{"formula": "MgSc3O", "sg": "Pm-3m", "case": "+4.5% shear strain between [110] and [001]", "xc": "HSE12", "mean density of states in a window of roughly ±0.2 eV centred on EF [states/eV per atom]": 0.401, "total energy per atom referenced to zero strain [meV atom⁻¹]": 9.951, "τ [GPa]": 3.933}
{"formula": "orthorhombic ordered ScP0.25Sb0.75", "sg": "Cmmm, no. 65", "xc": "SCAN", "mean density of states in a window of roughly ±0.2 eV centred on EF [states/eV per atom]": 0.151}